Si2N2O, primary N recoil, sinoite-type, c < b < a setting, 3-coordinated by Si, 200-atom cell, T = 0 K, PKA direction ~3° from [-100], 76° from the closest bond direction, passing 0.2 Å from the N atom 3.9 Å ahead, one run, E_PKA = 18.8 eV by PBEsol on r2SCAN geometries (remark: not checked against measurements) => stored energy of the relaxed damage 7.66 eV
gas-phase dissociative ionization e⁻ + MoCl4(thf)2 → MoCl3(thf)2⁺ + Cl + 2 e⁻, thf: tetrahydrofuran by PBE0-D3(BJ)//ωB97X-D3(BJ) (remark: not checked against measurements) => thermochemical threshold at 0 K 9.16 eV
reactant adduct in the vapor-phase protolysis step Mo(OH)3F3 + H2O → Mo(OH)4F2 + HF, S = 0 by ωB97X-D3(BJ) => r_Mo–F (bond cleaved in the reaction) 1.91 Å, Mayer bond order of the reaction's scissile Mo–F bond 0.74, r_H–O (bond cleaved in the reaction) 0.97 Å, Mayer bond order of the reaction's scissile H–O bond 0.96, d(Mo–O) for the bond formed by the reaction 3.72 Å, Mayer bond order (MBO) of the Mo–O bond created during the reaction 0.00
strontium and tin co-doped AlN, hexagonal BN-like polymorph with planarity enforced, 8.33% and 8.33% of cation sites respectively, zero pressure, one Al40Sr4Sn4N48 SQS by PBEsol (remark: not checked against measurements) => cell parameter a 3.408 Å, unit-cell parameter c 4.357 Å